Computed values

Compound & Symmetry & Functional & Largest on-site spin moment [Bohr magnetons] \\
\hline
MnB2O4 & C2/c, no. 15 & r2SCAN meta-GGA & 4.580 \\